Simulation summary

RuAl in Pm-3m, Ti at the Al position by r2SCAN (remark: not checked against measurements) => formation energy relative to that of Ti's most stable site (extreme Ru-rich limit, where a native defect costs no energy) 0.00 eV, formation energy relative to that of Ti's most stable site (extreme Al-rich limit, where a native defect costs no energy) 0.00 eV, formation energy relative to that of Ti's most stable site (chemical potentials midway between their two extremes) 0.00 eV
amorphous HfO2 with 6.7×10¹⁴ OH/cm², reaction O-H* + MoO2Cl2 → O-MoO2Cl* + HCl at a full inhibitor layer of trimethoxy(propyl)silane (bound by Si(nPr)(OMe)3 + H* → SiC5H13O2* + CH4O; 2.5 per nm²), 1.19 nm² cell, gas at 10 Pa by transition-state theory on optB88-vdW//r²SCAN+rVV10 (remark: not checked against measurements; from a constrained structure, not a true saddle; one patch of a glass that a learned potential made; with estimated vibrations) => Arrhenius activation energy of the reaction from the adsorbed state (400 °C) 1.35 eV, log10 of the rate constant of the reaction from the adsorbed state in s⁻¹ (400 °C) 1.7, log10 of the reaction probability per collision (400 °C) -12.0
4H-SiC in P63mc, O at an interstitial site neighboring Cl at the C position, 4H polytype, charge 0, spin 1/2, on the quasi-cubic site of C, about Cs symmetry, nucleus: Cl with 2 Si at 2.10 to 2.21 Å and 1 O at 2.29 Å, part of the defect, 2.21 Å from the atom with the most spin by PBEsol on HSE06 geometries (remark: the isotropic part lacks core polarization; in a test radical the isotropic part was over 25% off the all-electron value) => isotropic ³⁵Cl hyperfine coupling a 85.1 MHz, axial ³⁵Cl hyperfine coupling b (A∥ = a + 2b) 0.38 MHz
Cu in Fm-3m, In-Pd complex formed by replacing two Cu atoms with one In and one Pd, 108-site supercell, 2.63 Å apart, on lattice sites 2.53 Å apart, sharing 4 host neighbours by PBEsol on rescaled r²SCAN geometries (remark: the same calculation in r2SCAN missed its lab check on indium's pairs in Cu and Ag) => binding energy (positive if they attract) 0.085 eV
4-monolayer WS2 film in the AbA/BcB/CaC/AbA configuration, sites lettered from the bottom, anions in capitals, doped by two symmetric gates, carriers at 300 K, atoms held fixed, steps are vacuum above minus below, each extrapolated to the plane midway between the outermost atoms by rev-vdW-DF2 (remark: the same calculation in r2SCAN+rVV10 missed its lab check) => electrostatic potential step with 3×10¹³ holes per cm² -63.9 mV, electrostatic potential step with 1×10¹³ holes per cm² -128.9 mV, electrostatic potential step with 0.3×10¹³ holes per cm² -165.3 mV, electrostatic potential step with no carriers -183.3 mV, electrostatic potential step with 0.3×10¹³ electrons per cm² -156.3 mV, electrostatic potential step with 1×10¹³ electrons per cm² -105.6 mV
isolated system of one neutral chlorine atom and one neutral technetium atom, lowest electronic state found, relative to the separate atoms by scalar-relativistic MP2 (remark: not checked against measurements) => interaction energy (0.3 Å apart) 5220.6 eV, interaction energy (0.35 Å apart) 3640.9 eV, interaction energy (0.4 Å apart) 2549.6 eV, interaction energy (0.45 Å apart) 1816.5 eV, interaction energy (0.5 Å apart) 1333.7 eV, interaction energy (0.6 Å apart) 769.0 eV
CH3N(CH)CH2* dissociation to CH3N(C)CH2* + H* on Ni-terminated δ-Ni2Si(100) (cell axes ordered b < a < c) by harmonic transition-state theory on optB88-vdW//rev-vdW-DF2 (remark: the same calculation in rev-vdW-DF2 missed its lab check on barriers) => log10 of the forward rate constant in s⁻¹ (200 °C) 3.7, log10 of the forward rate constant in s⁻¹ (300 °C) 5.3, log10 of the forward rate constant in s⁻¹ (400 °C) 6.4, log10 of the backward rate constant in s⁻¹ (300 °C, per site at unit coverages) 10.0
gas-phase dissociative electron attachment e⁻ + SiEtF2 → SiEtF⁻ + F by B2GP-PLYP-D3(BJ)//ωB97X-D3(BJ) (remark: not checked against measurements) => thermochemical threshold energy at 0 K 4.81 eV
gaseous PS2⁻, singlet, anion of: phosphorus disulfide by ωB97X-D3(BJ) => Hirshfeld charge on the P atom -0.07 e, Hirshfeld charge on each S atom -0.47 e
a-InGaZnO4 with OH coverage of 6.9 nm⁻², C atom (in C2H6Al; bonded to 3 H and Al; one of 2 alike) of the adsorbed product of the step O-H* + AlMe3 → O-AlMe2* + CH4, coverage 0.86 per nm² by r²SCAN+rVV10 (remark: one small patch, and a learned potential made the glass; the surface is metastable, as it has a lower form; the product may have lower forms) => shortest bond length C-H 1.09 Å, longest bond length C-H 1.10 Å, bond length C-Al 1.96 Å, height above the adsorbate-free surface's top heavy atom 1.8 Å
silanol-terminated SiO2 (α-cristobalite, (101) face) with 4.9 single ≡Si–OH sites per nm², Zr atom (in Cl2HOZr; bonded to O and 2 Cl, and to 2 O of the surface) of the adsorbed product of the step O-ZrCl3* + H2O → O-ZrCl2(OH)* + HCl (earlier: ZrCl4 binds at O-H and loses Cl as HCl), coverage 0.61 per nm² by r²SCAN+rVV10 (remark: the product may have lower forms) => bond length Zr-O 1.92 Å, shortest bond length Zr-Cl 2.36 Å, longest bond length Zr-Cl 2.43 Å, shortest bond length Zr-O (to the surface) 1.95 Å, longest bond length Zr-O (to the surface) 2.47 Å, height above the adsorbate-free surface's top heavy atom 1.3 Å
clean Ru(0001) surface, MoCl5 adsorbed on a full inhibitor layer of butylphosphonic acid (bound by BuPO3H2 → PC4H10O3* + ½ H2; 5.7 per nm²), less one molecule per cell,, 1.57 nm² cell by rev-vdW-DF2//r²SCAN+rVV10 (remark: not checked against measurements; the adsorbed precursor is ionized, so this holds only at about one per cell; the reference layer relaxed to a lower form) => molecular adsorption energy (negative if bound) -1.56 eV
SiHI2 + HCl abstraction channel of the gas-phase Cl + SiH2I2 reaction by transition-state theory with Eckart tunneling on r²SCAN-D4//ωB97X-D3(BJ) (remark: a lower saddle may exist; overstated, as the saddle lies below the reactants) => log10 of the rate constant in cm³ molecule⁻¹ s⁻¹ (100 °C, high-pressure limit) -9.9, log10 of the rate constant in cm³ molecule⁻¹ s⁻¹ (200 °C, high-pressure limit) -10.1, log10 of the rate constant in cm³ molecule⁻¹ s⁻¹ (300 °C, high-pressure limit) -10.3, log10 of the rate constant in cm³ molecule⁻¹ s⁻¹ (400 °C, high-pressure limit) -10.5
β-Si3N4, Hf at the Si position, neutral, 1e20 defects/cm³, averaged over directions by PBEsol (partly with r²SCAN force constants) + T-matrix and Boltzmann transport (remark: the same calculation in r2SCAN missed its lab check; this method makes the pure crystal's conductivity far too high) => lattice thermal conductivity at 300 K (with only the defect's mass change) 59.2 W/(m K), lattice thermal conductivity at 300 K (with only the defect's force-constant change) 81.1 W/(m K)
InP (F-43m) with Te on 3.7% of the P sites (7.3×10²⁰ cm⁻³), periodic array of neutral dopants, at the undoped r2SCAN+rVV10 lattice, no spin-orbit coupling by TASK on r²SCAN geometries (remark: not checked against measurements) => band velocity relative to the undoped band's (corrected for the array's band folding, at the Fermi surface) 1.01, spectral weight kept by the unfolded band (at the Fermi surface) 98 %, share of the band on Te (at the Fermi surface) 1.5 %, share of the band on the replaced atom before doping (at the Fermi surface) 1.6 %
wurtzite AlN in P63mc, Ge on N's site, charge +1, spin 1, about Cs symmetry, nucleus: Al with 3 N at 1.84 to 1.87 Å and 1 Ge at 2.32 Å, 2.32 Å from the atom with the most spin, mean of 2 alike by DD-PBE0 on HSE06 geometries => quadrupole coupling eQVzz/h of ²⁷Al 10.3 MHz, net spin on the atom (in its Voronoi cell) 0.124 electrons
HfZrO4 in Pc, La at the Zr position, polar orthorhombic phase, Hf and Zr in alternate (001) planes, charge +1, spin 1, about C1 symmetry, nucleus: Zr with 7 O at 2.02 to 2.28 Å, 6.76 Å from the atom with the most spin by DD-PBE0 on HSE06 geometries (remark: a lower, rearranged state exists; the defect's images may have set the spin's place) => quadrupole coupling eQVzz/h of ⁹¹Zr 35.3 MHz, net spin on the atom (in its Voronoi cell) -0.012 electrons
SiHCH3 adsorbed on Ru/Si-terminated CsCl-type RuSi(110) by rev-vdW-DF2 => net Bader charge on the adsorbate 0.35 e, work function change on adsorption (one adsorbate per 0.97 nm²) -0.75 eV, highest harmonic wavenumber of the adsorbate 3040 cm-1
CdCl⁺ → Cl⁺ + Cd (gas phase) by ωB97M-V//ωB97X-D3(BJ) (remark: not checked against measurements) => dissociation energy at 0 K 6.45 eV
clean Mo(110) surface, reaction [C6H17N2Si]* + Hf(NMe2)4 → NMe2* + [C6H17N2Si]Hf(NMe2)3* (Hf(NMe2)4 = tetrakis(dimethylamido)hafnium) at a full inhibitor layer of bis(dimethylamino)dimethylsilane (bound by SiMe2(NMe2)2 → SiC6H17N2* + ½ H2; 2.0 per nm²), 1.54 nm² cell by optB88-vdW//r²SCAN+rVV10 (remark: not checked against measurements; from a constrained structure, not a true saddle) => transition-state energy (relative to the separated reactants) 2.40 eV, activation barrier (from the adsorbed state) 3.26 eV
an isolated pair of neutral Na and Kr atoms, lowest electronic state found by scalar-relativistic r²SCAN => highest occupied orbital energy (0.2 Å apart) -4.63 eV, highest occupied orbital energy (0.25 Å apart) -4.09 eV, highest occupied orbital energy (0.3 Å apart) -2.99 eV, highest occupied orbital energy (0.35 Å apart) -3.91 eV, highest occupied orbital energy (0.4 Å apart) -3.32 eV, highest occupied orbital energy (0.45 Å apart) -2.96 eV
Si(100)-(2×1), with one H on each dimer atom, reaction Si-H* + MoO2Cl2 → Si-Cl* + MoHO2Cl at a full inhibitor layer of butylphosphonic acid (bound by BuPO3H2 + H* → PC4H10O3* + H2; 5.1 per nm²), 1.18 nm² cell by optB88-vdW//r²SCAN+rVV10 (remark: not checked against measurements; a higher saddle may lie on the way; from a constrained structure, not a true saddle; the true top may be higher) => transition-state energy (relative to the separated reactants) 2.38 eV, activation barrier (from the adsorbed state) 2.83 eV, shift of the transition-state energy by the inhibitor (inhibited less uninhibited surface, each at its best site) 1.92 eV
perovskite SrTiO3 with 3 Sr replaced by Ba in a supercell of 4 formula units, lowest arrangement found, (001) film clamped to the lattice of LaNiO3, space group P4mm, pseudocubic axes a ≤ b, single domain at 0 K and fixed strain by LDA (remark: the same calculation in r2SCAN+rVV10 missed its lab check; for one orientation of the dopants; the cell is polar, so this may be a frozen ferroelectric's response; r2SCAN+rVV10 missed a lab check of how strain shifts anatase's soft mode; omits the quantum motion that keeps real SrTiO3 non-polar) => polarization induced by 1 MV/cm (normal to the film, in the softer sense) 1.60 μC/cm², energy density stored at 1 MV/cm (normal to the film, in the softer sense) 0.78 J/cm³
monoclinic ZrO2 in P21/c, Si at the Zr position neighboring C at the O position, charge +2, on the O site with 3 Zr at 2.05 to 2.16 Å, atom: Zr with 6 O at 2.04 to 2.29 Å and 1 C at 2.44 Å, 2.2 Å from the defect by HSE06 ΔSCF on r²SCAN geometries (remark: such values missed their lab check, which had only other elements) => core-level Zr 3d binding-energy shift (relative to the perfect crystal) -0.21 eV
amorphous phase of In-Ga-Zn-O with 1:1:2 cation stoichiometry, O atom (neighbours Ga at 1.82 Å (which has 4 O), In at 2.09 Å (5 O), In at 2.13 Å (5 O); 2.74 Å from the defect) at an O vacancy (charge +2; the missing O was bonded to 1 In and 2 Ga; nearest metals In at 2.2 Å, Ga at 3.0 Å, Ga at 3.0 Å, Zn at 3.1 Å and Ga at 3.4 Å), 1 eV broadening, energy scale calibrated to ZnO's measured peak by r²SCAN with a full core hole (remark: such values missed their lab check; a learned potential made the glass) => onset of the O K-edge absorption (where the cross-section reaches 0.25 Mb) 531.44 eV, centroid of the O K-edge absorption (over 528 to 548 eV) 538.34 eV, peak energy of the O K-edge absorption (1st of 3 peaks) 533.1 eV, peak energy of the O K-edge absorption (2nd of 3 peaks) 538.4 eV, peak energy of the O K-edge absorption (3rd of 3 peaks) 540.4 eV
C2H5* dissociation into CH3* and CH2* on the Al/Sc-terminated Al3Sc(111) surface by harmonic transition-state theory on r²SCAN+rVV10//rev-vdW-DF2 (remark: the same calculation in rev-vdW-DF2 missed its lab check on barriers) => log10 of the forward rate constant in s⁻¹ (200 °C) -6.3, log10 of the forward rate constant in s⁻¹ (300 °C) -2.9, log10 of the forward rate constant in s⁻¹ (400 °C) -0.4, log10 of the backward rate constant in s⁻¹ (300 °C, per site at unit coverages) -6.6
N(Si)2 dangling-bond defect near the interfaces of Si3N4 with the polar faces of GaN, 2.4 Å into the amorphous Si3N4 from interface 2, the N face, (000-1), of GaN against Si3N4, total charge +1, reaction: N-H + H on an anion → bare N + H2 by HISS (remark: one path at one site in one model; the atom ends bonded to another, not bare; not checked against measurements) => energy of the final state relative to the neutral dangling bond alone, H2 in the gas and a hole at the valence edge of GaN -1.88 eV
gaseous tris(acetylacetonato)rhodium (Rh(acac)3), Rh atom (bonded to 6 O), isolated molecule by r²SCAN ΔSCF on r²SCAN+rVV10 geometries (remark: its lab check passed, but lacked some of these elements; its calibration, in a metal, may not carry over; less sure for a transition metal in a compound) => core-level Rh 3d5/2 binding energy (from the vacuum level, calibrated to one measured line) 315.07 eV
Aurivillius-phase SrBi2Ta2O9 in Cmc21, K at the Bi position, with the pure elements as reservoirs by HSE06 (remark: not checked against measurements) => formation energy with Fermi level in mid gap 0.16 eV, most stable charge with Fermi level in mid gap -2 e, formation energy with Fermi level at valence band top (charge -2) 3.95 eV
reaction of HfF4 with Si2H6 to form Hf(SiH3)F3 and SiH3F in the gas phase by CCSD(T)//ωB97X-D3(BJ) (remark: not checked against measurements) => reaction enthalpy at 298 K 91.5 kJ/mol
reaction Ni(Cp)* → Ni(cyclo[CCHCHCHCH])* + H* on Al/Ni-terminated NiAl(110) precovered with 1.8 Ni(Cp) per nm², 1.64 nm² cell by RPBE//rev-vdW-DF2 => activation barrier from the adsorbed reactant 2.01 eV, reverse activation barrier from the separately adsorbed products 0.84 eV
an isolated pair of neutral Y and Re atoms, lowest electronic state found by scalar-relativistic r²SCAN => energy of the next electron configuration found above the lowest (2.2 Å apart) 0.47 eV